{"compound": "HgCdSeS", "space_group": "R3m", "system": "temperature: 300", "method": "Boltzmann equation in PET-MAD, on a structure that the potential relaxed and DFT didn't", "mean width of the phonons, as a share of their frequency, at 300 K by the Boltzmann equation in a learned potential [%]": 10.09}